Calculated properties

[DD-PBE0 on HSE06 geometries] diamond cubic elemental silicon in Fd-3m, no. 227, interstitial Os, defect charge -1, total spin 1/2, point symmetry close to D2d: total net spin on osmium atoms = 0.37 electrons, total net spin on silicon atoms = 0.64 electrons